First-principles data

rSCAN predicts that MnFePtNi (space group Pmmm) has a net magnetic moment of 2.0 μB/atom.